Compound	Case	Theory	Remark	Lower limit of log10 of the uptake rate on TiN(100) over that on SiO2 (250 °C)	Lower limit of log10 of the uptake rate on TiN(100) over that on SiO2 (350 °C)	Upper limit of log10 of the uptake rate on TiN(100) over that on SiO2 (250 °C)	Upper limit of log10 of the uptake rate on TiN(100) over that on SiO2 (350 °C)
bare TiN(100) versus amorphous SiO2 with 4.1 OH per nm²	initial uptake of tricarbonyl(cycloheptatriene)molybdenum after the inhibitor butanethiol (100 Pa; a layer with a one-molecule gap in each cell wherever it stays), precursor at 10 Pa	transition-state theory on r2SCAN+rVV10 (no better than guessing on published processes)	this method missed its lab check on sticking probabilities; first steps on ideal surfaces, not a film's selectivity; one patch of a glass that a learned potential made; the limits are for a further step that takes 1 s or no time; the slab has a lower form; this approach missed its lab check on selectivity; uptake on SiO2 may be too low; uptake on TiN(100) is rough	-24.4	-20.7	-21.6	-16.4